Relaxed structures from a DFT study of Pd on Ge's site at the perfect screw dislocation in Ge (Fd-3m)

They can include metastable forms and reference structures, such as a clean host or a free molecule. Learned potentials proposed many of the starting structures, and made any amorphous part.

The defect in the dipole's cell (Ge575Pd), relaxed in r2SCAN:
576
Lattice="21.2816 -19.7002 2.0054 20.7081 19.7002 -2.014 0 0 16.0607" pbc="T T T"
Ge 30.179 10.263 -1.014
Ge 27.843 9.499 -0.792
Ge 13.87 6.906 -0.655
Ge 13.872 9.365 -0.719
Ge 25.526 6.24 -0.603
Ge 16.189 10.208 -0.583
Ge 23.18 10.282 -0.577
Ge 25.489 13.592 -0.615
Ge 18.561 6.139 -0.488
Ge 20.876 6.983 -0.484
Ge 20.861 9.443 -0.528
Ge 16.184 12.669 -0.548
Ge 23.169 12.745 -0.521
Ge 18.5 13.509 -0.475
Ge 18.598 3.681 -0.339
Ge 18.472 15.967 -0.338
Ge 20.779 16.821 -0.317
Ge 20.71 19.276 -0.058
Ge 16.461 0.383 -0.02
Ge 23.407 0.44 0.02
Ge 40.801 0.402 0.002
Ge 14.202 -0.471 0.058
Ge 5.836 0.471 0.085
Ge 30.043 0.584 0.2
Ge 25.746 -3.657 0.445
Ge 14.123 -2.934 0.379
Ge 5.714 2.919 0.375
Ge 36.068 3.628 0.39
Ge 33.751 2.764 0.507
Ge 28.022 -2.714 0.626
Ge 8.048 3.668 0.633
Ge 11.832 -6.289 0.745
Ge 11.843 -3.87 0.669
Ge 8.047 6.148 0.739
Ge 30.455 -6.966 0.885
Ge 31.367 6.991 0.858
Ge 31.369 9.447 0.941
Ge 30.46 -9.437 0.962
Ge 10.359 9.421 1.02
Ge 9.478 -6.978 1.078
Ge 10.361 6.953 1.097
Ge 32.767 -6.156 1.238
Ge 29 3.907 1.239
Ge 29.016 6.316 1.183
Ge 12.695 10.197 1.241
Ge 32.756 -3.673 1.343
Ge 26.681 10.293 1.273
Ge 26.676 12.761 1.34
Ge 7.066 -2.774 1.436
Ge 12.759 2.801 1.41
Ge 26.765 2.859 1.379
Ge 15.055 6.109 1.401
Ge 24.369 7 1.438
Ge 17.364 9.403 1.441
Ge 24.358 9.465 1.414
Ge 15.007 13.487 1.447
Ge 22.051 6.163 1.529
Ge 17.376 6.944 1.491
Ge 19.681 10.244 1.479
Ge 19.668 12.702 1.526
Ge 21.983 13.544 1.512
Ge 4.75 -3.64 1.558
Ge 35.092 -2.931 1.59
Ge 15.078 3.647 1.554
Ge 10.762 -0.564 1.679
Ge 19.778 2.859 1.703
Ge 22.087 3.702 1.67
Ge 21.948 16.002 1.659
Ge 34.946 -0.483 1.88
Ge 17.562 -0.45 2.046
Ge 2.286 0.437 1.986
Ge 12.98 0.373 1.971
Ge 19.868 0.405 1.998
Ge 37.276 0.375 1.985
Ge 24.666 -0.365 2.078
Ge 6.976 -0.34 2.115
Pd 26.917 0.553 2.132
Ge 20.035 -16.842 2.271
Ge 22.342 -15.987 2.296
Ge 22.26 -3.688 2.323
Ge 17.606 -2.906 2.288
Ge 37.245 2.824 2.348
Ge 22.318 -13.529 2.434
Ge 19.963 -6.996 2.447
Ge 15.297 -3.749 2.388
Ge 24.571 -2.824 2.395
Ge 4.542 3.738 2.389
Ge 17.655 -12.763 2.473
Ge 24.633 -12.69 2.515
Ge 17.65 -10.3 2.528
Ge 19.969 -9.458 2.488
Ge 15.308 -6.205 2.526
Ge 22.281 -6.151 2.464
Ge 15.333 -13.604 2.56
Ge 24.632 -10.229 2.552
Ge 26.95 -6.931 2.639
Ge 10.63 -2.89 2.616
Ge 32.513 3.622 2.637
Ge 12.994 -9.485 2.73
Ge 26.949 -9.389 2.698
Ge 12.995 -7.037 2.74
Ge 29.293 -3.653 2.724
Ge 29.284 -6.131 2.828
Ge 29.866 0.584 2.838
Ge 9.203 3.007 2.768
Ge 32.532 6.098 2.787
Ge 30.177 10.265 3.007
Ge 9.106 0.597 3.051
Ge 33.974 -7.047 3.24
Ge 8.302 -6.127 3.158
Ge 30.148 2.984 3.171
Ge 11.551 6.116 3.177
Ge 8.318 -3.653 3.281
Ge 11.556 3.645 3.319
Ge 27.855 7.011 3.261
Ge 13.864 9.401 3.302
Ge 27.846 9.475 3.257
Ge 31.593 -2.876 3.373
Ge 25.557 6.128 3.41
Ge 13.875 6.935 3.366
Ge 16.189 10.217 3.432
Ge 23.176 10.272 3.433
Ge 25.484 13.578 3.388
Ge 25.599 3.623 3.482
Ge 18.553 6.131 3.523
Ge 20.871 6.973 3.524
Ge 20.857 9.433 3.483
Ge 16.177 12.676 3.465
Ge 23.167 12.735 3.49
Ge 18.493 13.517 3.541
Ge 36.272 -3.753 3.589
Ge 3.544 -2.837 3.627
Ge 16.273 2.82 3.621
Ge 38.58 -2.911 3.691
Ge 23.266 2.869 3.691
Ge 18.587 3.671 3.667
Ge 18.465 15.977 3.679
Ge 20.772 16.825 3.702
Ge 38.518 -0.453 3.931
Ge 27.788 -0.621 4.023
Ge 3.378 -0.393 3.982
Ge 21.052 -0.432 4.02
Ge 16.325 0.374 3.996
Ge 23.356 0.417 3.989
Ge 33.863 0.37 3.996
Ge 40.823 0.4 3.986
Ge 20.687 19.279 3.982
Ge 14.002 -0.486 4.105
Ge 5.637 0.458 4.067
Ge 23.518 -16.81 4.275
Ge 18.854 -16.031 4.313
Ge 18.771 -3.733 4.313
Ge 21.079 -2.883 4.294
Ge 31.598 -0.535 4.286
Ge 18.793 -6.191 4.447
Ge 14.119 -2.935 4.393
Ge 5.713 2.921 4.393
Ge 36.048 3.641 4.417
Ge 18.827 -13.571 4.459
Ge 25.806 -13.506 4.525
Ge 21.144 -12.727 4.452
Ge 21.136 -10.266 4.499
Ge 23.456 -9.43 4.546
Ge 16.477 -7.031 4.52
Ge 23.446 -6.97 4.499
Ge 25.75 -3.682 4.461
Ge 14.155 -12.794 4.616
Ge 16.477 -9.492 4.552
Ge 25.766 -6.143 4.609
Ge 11.784 -3.685 4.646
Ge 33.722 2.801 4.555
Ge 28.129 -12.692 4.703
Ge 14.161 -10.336 4.687
Ge 28.128 -10.235 4.722
Ge 11.784 -6.165 4.747
Ge 28.11 -2.942 4.688
Ge 7.993 3.857 4.69
Ge 8.002 6.277 4.772
Ge 30.462 -6.986 4.911
Ge 31.352 6.945 4.867
Ge 30.457 -9.448 4.976
Ge 10.364 9.429 5.039
Ge 31.355 9.413 4.951
Ge 9.468 -6.967 5.104
Ge 10.357 6.967 5.107
Ge 32.815 -6.289 5.234
Ge 29.04 6.136 5.224
Ge 32.822 -3.867 5.304
Ge 29.037 3.652 5.323
Ge 12.693 10.213 5.286
Ge 26.663 10.311 5.283
Ge 7.075 -2.816 5.418
Ge 15.053 6.094 5.413
Ge 24.37 6.969 5.428
Ge 24.357 9.443 5.41
Ge 26.659 12.768 5.357
Ge 12.769 2.764 5.457
Ge 22.046 6.159 5.536
Ge 17.374 6.938 5.506
Ge 17.363 9.401 5.454
Ge 19.683 10.242 5.49
Ge 19.671 12.703 5.535
Ge 15.011 13.488 5.47
Ge 21.988 13.548 5.521
Ge 4.755 -3.661 5.559
Ge 35.099 -2.936 5.599
Ge 26.716 2.868 5.562
Ge 15.086 3.626 5.572
Ge 9.075 0.55 5.694
Ge 19.771 2.854 5.706
Ge 22.081 3.701 5.672
Ge 21.958 16.01 5.669
Ge 35.129 -0.471 5.9
Ge 17.56 -0.456 6.003
Ge 6.857 -0.388 5.981
Ge 19.852 0.4 5.97
Ge 26.818 0.428 5.988
Ge 37.402 0.375 5.989
Ge 24.495 -0.4 6.054
Ge 12.862 0.329 6.133
Ge 2.282 0.435 6.052
Ge 20.039 -16.846 6.28
Ge 22.347 -15.998 6.306
Ge 22.251 -3.698 6.34
Ge 17.594 -2.91 6.292
Ge 37.263 2.819 6.349
Ge 22.322 -13.539 6.448
Ge 15.288 -3.759 6.406
Ge 24.564 -2.849 6.403
Ge 4.539 3.736 6.402
Ge 17.65 -12.759 6.491
Ge 24.638 -12.7 6.531
Ge 17.647 -10.299 6.545
Ge 19.965 -9.459 6.507
Ge 19.958 -7 6.467
Ge 15.303 -6.218 6.532
Ge 22.273 -6.157 6.482
Ge 15.33 -13.598 6.588
Ge 24.629 -10.243 6.569
Ge 9.205 2.873 6.636
Ge 12.977 -9.498 6.713
Ge 26.955 -9.435 6.71
Ge 12.98 -7.037 6.703
Ge 26.948 -6.974 6.657
Ge 32.497 3.637 6.696
Ge 29.298 -3.743 6.785
Ge 10.63 -3.019 6.779
Ge 32.519 6.112 6.817
Ge 29.281 -6.193 6.876
Ge 31.679 -0.619 6.95
Ge 30.173 10.25 7.016
Ge 10.733 -0.61 7.067
Ge 8.28 -6.127 7.182
Ge 31.634 -3.031 7.245
Ge 11.53 6.113 7.188
Ge 27.836 7.023 7.228
Ge 27.839 9.476 7.241
Ge 33.972 -7.029 7.305
Ge 8.278 -3.657 7.328
Ge 11.516 3.638 7.305
Ge 13.871 9.365 7.311
Ge 30.188 2.869 7.363
Ge 25.528 6.176 7.441
Ge 13.87 6.906 7.375
Ge 16.189 10.208 7.447
Ge 23.183 10.272 7.437
Ge 25.489 13.59 7.413
Ge 18.562 6.137 7.536
Ge 20.878 6.978 7.538
Ge 20.862 9.439 7.496
Ge 16.183 12.67 7.481
Ge 23.17 12.738 7.499
Ge 36.273 -3.755 7.601
Ge 3.564 -2.84 7.632
Ge 16.291 2.827 7.644
Ge 25.542 3.714 7.563
Ge 18.498 13.509 7.554
Ge 38.577 -2.908 7.715
Ge 23.232 2.884 7.71
Ge 18.599 3.678 7.682
Ge 18.47 15.969 7.691
Ge 20.777 16.823 7.712
Ge 33.822 0.32 7.871
Ge 38.509 -0.454 7.986
Ge 3.515 -0.392 8.004
Ge 20.977 -0.426 8.031
Ge 16.463 0.381 8
Ge 23.27 0.431 7.995
Ge 40.797 0.404 8.022
Ge 20.705 19.279 7.966
Ge 14.202 -0.472 8.081
Ge 27.844 -0.41 8.1
Ge 5.836 0.471 8.116
Ge 23.512 -16.808 8.301
Ge 18.862 -16.025 8.321
Ge 18.759 -3.729 8.324
Ge 21.065 -2.88 8.305
Ge 30.052 0.55 8.338
Ge 14.12 -2.936 8.408
Ge 5.715 2.919 8.406
Ge 36.065 3.623 8.42
Ge 18.834 -13.567 8.47
Ge 21.149 -12.725 8.463
Ge 21.139 -10.267 8.512
Ge 16.465 -7.031 8.538
Ge 23.448 -6.968 8.513
Ge 18.78 -6.188 8.462
Ge 25.748 -3.677 8.471
Ge 33.749 2.758 8.539
Ge 25.808 -13.507 8.551
Ge 14.144 -12.777 8.637
Ge 16.471 -9.491 8.568
Ge 23.457 -9.427 8.559
Ge 25.768 -6.137 8.616
Ge 28.067 -2.837 8.642
Ge 14.144 -10.308 8.701
Ge 11.841 -3.875 8.699
Ge 8.049 3.667 8.666
Ge 28.122 -12.673 8.773
Ge 28.126 -10.222 8.773
Ge 11.828 -6.295 8.775
Ge 8.048 6.146 8.773
Ge 30.47 -7 8.943
Ge 31.35 6.973 8.895
Ge 30.466 -9.459 9.008
Ge 31.359 9.434 8.973
Ge 9.474 -6.988 9.108
Ge 10.362 6.95 9.138
Ge 10.36 9.419 9.067
Ge 28.996 6.28 9.226
Ge 32.78 -6.176 9.27
Ge 28.986 3.86 9.306
Ge 12.698 10.193 9.277
Ge 26.679 10.292 9.299
Ge 32.783 -3.696 9.371
Ge 12.762 2.8 9.441
Ge 15.057 6.109 9.431
Ge 24.353 9.471 9.432
Ge 26.676 12.76 9.367
Ge 7.065 -2.775 9.466
Ge 17.379 6.942 9.52
Ge 24.359 7.012 9.455
Ge 17.365 9.402 9.469
Ge 19.683 10.242 9.506
Ge 15.01 13.484 9.481
Ge 21.983 13.544 9.534
Ge 4.749 -3.641 9.587
Ge 35.11 -2.937 9.62
Ge 26.708 2.917 9.585
Ge 15.082 3.646 9.584
Ge 22.045 6.169 9.558
Ge 19.668 12.702 9.553
Ge 10.767 -0.565 9.71
Ge 19.765 2.858 9.731
Ge 22.069 3.709 9.7
Ge 21.948 16.002 9.685
Ge 34.98 -0.487 9.894
Ge 2.282 0.439 10.014
Ge 12.988 0.373 10.002
Ge 19.838 0.405 10.028
Ge 37.297 0.376 10.005
Ge 26.627 0.461 9.989
Ge 17.542 -0.453 10.077
Ge 24.374 -0.4 10.057
Ge 6.976 -0.341 10.145
Ge 20.034 -16.841 10.297
Ge 22.341 -15.986 10.324
Ge 17.599 -2.91 10.318
Ge 15.291 -3.753 10.418
Ge 22.237 -3.701 10.351
Ge 24.542 -2.847 10.405
Ge 37.255 2.825 10.374
Ge 4.542 3.74 10.419
Ge 22.318 -13.528 10.464
Ge 17.653 -12.766 10.503
Ge 24.633 -12.688 10.545
Ge 19.964 -9.462 10.518
Ge 19.954 -7.002 10.477
Ge 22.268 -6.158 10.493
Ge 15.332 -13.608 10.591
Ge 17.646 -10.304 10.558
Ge 24.632 -10.228 10.584
Ge 15.302 -6.211 10.556
Ge 10.631 -2.891 10.645
Ge 26.949 -9.385 10.73
Ge 26.954 -6.927 10.672
Ge 32.547 3.647 10.674
Ge 12.986 -9.495 10.761
Ge 12.99 -7.044 10.77
Ge 29.309 -3.656 10.764
Ge 9.206 3.005 10.799
Ge 32.546 6.116 10.821
Ge 29.291 -6.13 10.871
Ge 30.1 0.606 10.967
Ge 30.178 10.272 11.037
Ge 9.108 0.595 11.081
Ge 8.302 -6.128 11.187
Ge 30.198 3.018 11.231
Ge 11.555 6.111 11.211
Ge 33.979 -7.054 11.278
Ge 8.319 -3.653 11.31
Ge 27.845 7.029 11.295
Ge 13.867 9.4 11.336
Ge 27.847 9.488 11.287
Ge 31.624 -2.894 11.393
Ge 11.559 3.641 11.353
Ge 13.878 6.933 11.399
Ge 25.484 13.582 11.415
Ge 25.522 6.215 11.461
Ge 20.857 9.436 11.513
Ge 16.193 10.214 11.464
Ge 23.172 10.284 11.456
Ge 16.18 12.674 11.499
Ge 23.164 12.742 11.514
Ge 36.277 -3.757 11.626
Ge 25.535 3.762 11.57
Ge 18.552 6.131 11.554
Ge 20.868 6.976 11.557
Ge 18.495 13.516 11.572
Ge 38.584 -2.911 11.724
Ge 3.543 -2.836 11.656
Ge 16.274 2.82 11.654
Ge 23.238 2.897 11.731
Ge 18.585 3.671 11.703
Ge 18.466 15.976 11.713
Ge 20.773 16.823 11.733
Ge 27.981 -0.335 11.923
Ge 38.527 -0.453 11.96
Ge 3.374 -0.392 12.011
Ge 16.332 0.375 12.039
Ge 23.279 0.445 12.04
Ge 33.972 0.377 12.029
Ge 40.829 0.401 12.016
Ge 20.687 19.278 12.016
Ge 14.008 -0.486 12.142
Ge 21.004 -0.419 12.066
Ge 5.635 0.458 12.095
Ge 23.518 -16.808 12.304
Ge 18.86 -16.028 12.342
Ge 18.769 -3.729 12.344
Ge 21.074 -2.875 12.326
Ge 31.761 -0.567 12.313
Ge 14.121 -2.935 12.425
Ge 5.712 2.921 12.422
Ge 36.072 3.65 12.446
Ge 18.832 -13.567 12.488
Ge 21.149 -12.721 12.482
Ge 21.141 -10.259 12.528
Ge 23.454 -6.954 12.526
Ge 18.792 -6.188 12.478
Ge 25.744 -3.637 12.48
Ge 25.807 -13.503 12.556
Ge 14.166 -12.783 12.647
Ge 16.481 -9.486 12.582
Ge 23.46 -9.417 12.575
Ge 16.478 -7.026 12.551
Ge 25.773 -6.106 12.631
Ge 28.057 -2.766 12.603
Ge 33.756 2.807 12.581
Ge 28.129 -12.689 12.735
Ge 14.166 -10.328 12.718
Ge 11.786 -3.683 12.676
Ge 7.993 3.857 12.72
Ge 28.128 -10.23 12.753
Ge 11.786 -6.162 12.777
Ge 8.003 6.277 12.801
Ge 31.36 6.962 12.897
Ge 30.451 -9.433 13.018
Ge 30.454 -6.962 12.957
Ge 31.361 9.428 12.981
Ge 9.47 -6.962 13.134
Ge 10.357 6.968 13.138
Ge 10.364 9.431 13.068
Ge 32.816 -6.293 13.27
Ge 32.818 -3.873 13.348
Ge 29.044 6.167 13.25
Ge 12.693 10.215 13.32
Ge 26.661 10.326 13.313
Ge 7.076 -2.815 13.447
Ge 29.043 3.691 13.352
Ge 15.055 6.092 13.446
Ge 24.344 9.488 13.448
Ge 26.66 12.779 13.386
Ge 12.771 2.761 13.49
Ge 17.376 6.937 13.539
Ge 24.346 7.035 13.47
Ge 17.366 9.4 13.486
Ge 19.685 10.242 13.523
Ge 15.011 13.487 13.504
Ge 4.756 -3.659 13.588
Ge 35.1 -2.938 13.634
Ge 26.7 2.956 13.575
Ge 15.088 3.625 13.606
Ge 22.041 6.173 13.575
Ge 19.673 12.703 13.567
Ge 21.991 13.547 13.554
Ge 9.075 0.549 13.723
Ge 19.768 2.86 13.747
Ge 22.072 3.712 13.72
Ge 21.96 16.008 13.7
Ge 35.177 -0.475 13.949
Ge 26.802 0.517 13.907
Ge 6.856 -0.387 14.009
Ge 19.867 0.408 14.04
Ge 37.436 0.378 14.034
Ge 17.572 -0.45 14.058
Ge 24.508 -0.375 14.051
Ge 2.281 0.435 14.084
Ge 12.863 0.328 14.167
Ge 20.043 -16.844 14.31
Ge 22.35 -15.994 14.336
Ge 17.601 -2.905 14.327
Ge 15.293 -3.753 14.439
Ge 22.256 -3.683 14.369
Ge 24.566 -2.824 14.431
Ge 37.273 2.822 14.383
Ge 4.539 3.738 14.432
Ge 22.326 -13.534 14.478
Ge 17.66 -12.752 14.521
Ge 19.971 -9.45 14.537
Ge 19.965 -6.99 14.496
Ge 22.28 -6.144 14.51
Ge 15.343 -13.589 14.617
Ge 24.641 -12.691 14.56
Ge 17.654 -10.291 14.575
Ge 24.633 -10.231 14.598
Ge 15.308 -6.212 14.563
Ge 12.983 -9.488 14.744
Ge 26.959 -9.416 14.737
Ge 12.985 -7.029 14.734
Ge 26.948 -6.948 14.677
Ge 9.204 2.873 14.665
Ge 32.527 3.655 14.709
Ge 29.239 -3.594 14.766
Ge 10.632 -3.017 14.809
Ge 32.535 6.128 14.84
Ge 29.254 -6.092 14.89
Ge 31.716 -0.605 14.937
Ge 10.732 -0.609 15.097
Ge 8.281 -6.12 15.212
Ge 11.531 6.11 15.215
Ge 33.97 -7.025 15.342
Ge 31.61 -3.005 15.269
Ge 11.516 3.636 15.334
Ge 27.843 7.054 15.255
Ge 8.28 -3.652 15.359
Ge 30.223 2.919 15.375
Ge 36.268 -3.755 15.638
Ge 25.537 3.8 15.568
Ge 38.574 -2.91 15.75
Ge 3.565 -2.841 15.663
Ge 16.292 2.828 15.68
Ge 23.259 2.891 15.738
Ge 33.837 0.332 15.898
Ge 38.515 -0.456 16.035
Ge 3.516 -0.392 16.035
Ge 21.068 -0.407 16.09
Ge 27.783 -0.244 16.073
Ge 23.512 -16.807 16.331
Ge 21.086 -2.865 16.343
Ge 18.87 -16.021 16.354
Ge 18.775 -3.715 16.357
Ge 18.839 -13.563 16.501
Ge 21.153 -12.72 16.493
Ge 21.145 -10.26 16.542
Ge 23.455 -6.957 16.542
Ge 18.792 -6.177 16.493
Ge 25.809 -13.504 16.58
Ge 16.48 -9.481 16.598
Ge 23.462 -9.418 16.589
Ge 16.475 -7.021 16.568
Ge 25.776 -6.123 16.644
Ge 14.156 -12.763 16.664
Ge 14.153 -10.296 16.731
Ge 28.123 -12.669 16.799
Ge 28.125 -10.215 16.797
